DFT results

Ca2MnTaO6 (P21/m) was studied in r²SCAN with the gap of HSE06, with independent particles, where its Im(ñ) of the film at 248 nm equals 0.24 and its film RI at 248 nm equals 2.33. Within r²SCAN, with independent particles, La6ZrO12 (R-3) is found to have an Im(ñ) of the film at 248 nm of 0.08 and a film RI at 248 nm of 2.46. Within r²SCAN+D4, with independent particles, Sb8Te3 (R-3m) is found to have an Im(ñ) of the film at 248 nm of 2.01 and a film RI at 248 nm of 0.96. VCr (Pm-3m) was studied in r²SCAN, with independent particles, where its Im(ñ) of the film at 248 nm equals 3.68 and its film RI at 248 nm equals 1.20. Within r²SCAN+rVV10, with independent particles, Sc3MgIn4 (I4/mmm) is found to have an Im(ñ) of the film at 248 nm of 2.96 and a film RI at 248 nm of 1.66. Within r²SCAN, with independent particles, AuGe (P63/mmc) is found to have an Im(ñ) of the film at 248 nm of 1.83 and a film RI at 248 nm of 1.25. HfZr5C5 (Cm) was studied in r²SCAN, with independent particles, where its Im(ñ) of the film at 248 nm equals 1.80 and its film RI at 248 nm equals 2.52. BiAs (R3m) was studied in r²SCAN+D4, with independent particles, where its Im(ñ) of the film at 248 nm equals 2.18 and its film RI at 248 nm equals 0.92. Within r²SCAN, with independent particles, MnGa2 (P4/mmm) is found to have an Im(ñ) of the film at 248 nm of 2.90 and a film RI at 248 nm of 2.21. Within r²SCAN with the gap of HSE06, with independent particles, Sr2BiRhO6 (C2/m) is found to have an Im(ñ) of the film at 248 nm of 0.56 and a film RI at 248 nm of 2.13. PbBi2Nb2O9 (Cmc21) was studied in r²SCAN with the gap of HSE06, with independent particles, where its Im(ñ) of the film at 248 nm equals 0.37 and its film RI at 248 nm equals 3.28. CdI2-type SiS2 (P-3m1) was studied in r²SCAN with the gap of HSE06, with independent particles, where its Im(ñ) of the film at 248 nm equals 0.34 and its film RI at 248 nm equals 3.47. Zr2Pd2In (P4/mbm) was studied in r²SCAN, with independent particles, where its Im(ñ) of the film at 248 nm equals 2.41 and its film RI at 248 nm equals 2.23. Tb7MnI12 (R-3) was studied in r²SCAN with the gap of HSE06, with independent particles, where its Im(ñ) of the film at 248 nm equals 0.87 and its film RI at 248 nm equals 2.40. Within r²SCAN with the gap of HSE06, with independent particles, Ba3ZnO4 (Pnma) is found to have an Im(ñ) of the film at 248 nm of 0.28 and a film RI at 248 nm of 2.16. hexagonal FeGe was studied in r²SCAN, with independent particles, where its Im(ñ) of the film at 248 nm equals 2.67 and its film RI at 248 nm equals 2.32. Ba5Bi3O (I4/mcm) was studied in r²SCAN+rVV10 with the gap of HSE06, with independent particles, where its Im(ñ) of the film at 248 nm equals 1.81 and its film RI at 248 nm equals 1.72. Within r²SCAN, with independent particles, Ag6RhF12 (R-3) is found to have an Im(ñ) of the film at 248 nm of 0.20 and a film RI at 248 nm of 1.48. In3O4 (Fd-3m) was studied in r²SCAN, with independent particles, where its Im(ñ) of the film at 248 nm equals 0.67 and its film RI at 248 nm equals 2.00. Ruddlesden–Popper Sr3Ru2O7 (I4/mmm) was studied in r²SCAN, with independent particles, where its Im(ñ) of the film at 248 nm equals 0.55 and its film RI at 248 nm equals 2.14. AlZr4N3 (P63/mmc) was studied in r²SCAN, with independent particles, where its Im(ñ) of the film at 248 nm equals 1.36 and its film RI at 248 nm equals 2.25. CaNiZn (P-62m) was studied in r²SCAN, with independent particles, where its Im(ñ) of the film at 248 nm equals 1.59 and its film RI at 248 nm equals 1.09. Within r²SCAN, with independent particles, Ni2TaGa (Fm-3m) is found to have an Im(ñ) of the film at 248 nm of 3.12 and a film RI at 248 nm of 2.06. Within r²SCAN+D4, with independent particles, Bi4SeS2 (R-3m) is found to have an Im(ñ) of the film at 248 nm of 2.71 and a film RI at 248 nm of 1.06. Sr4Pd5Zn3 (P-6m2) was studied in r²SCAN, with independent particles, where its Im(ñ) of the film at 248 nm equals 1.65 and its film RI at 248 nm equals 1.00. ZnIn5 (I4/mcm) was studied in r²SCAN, with independent particles, where its Im(ñ) of the film at 248 nm equals 2.45 and its film RI at 248 nm equals 0.24. Within r²SCAN, with independent particles, Sc6Zr2O (C2/m) is found to have an Im(ñ) of the film at 248 nm of 1.97 and a film RI at 248 nm of 1.41. Within r²SCAN, with independent particles, MgMnSi (P4/nmm) is found to have an Im(ñ) of the film at 248 nm of 2.49 and a film RI at 248 nm of 2.22. Within r²SCAN+U with the gap of HSE06, with independent particles, GdVO4 (I41/amd) is found to have an Im(ñ) of the film at 248 nm of 0.12 and a film RI at 248 nm of 2.75. Within r²SCAN with the gap of HSE06, with independent particles, CuMgO2 (Cmme) is found to have an Im(ñ) of the film at 248 nm of 1.43 and a film RI at 248 nm of 0.85. Within r²SCAN+U with the gap of HSE06, with independent particles, NiTeO3 (Pnma) is found to have an Im(ñ) of the film at 248 nm of 0.35 and a film RI at 248 nm of 2.94. Ru2Zn3Sn2 (Pnma) was studied in r²SCAN+rVV10, with independent particles, where its Im(ñ) of the film at 248 nm equals 2.82 and its film RI at 248 nm equals 2.61.